DFT results

## galena (PbS), Li_{Pb} defect
r2SCAN+rVV10 results
Li–S nearest-neighbour bond length for charge -1: 2.56 Å
Li displacement from the ideal lattice site, charge state -1: 0.51 Å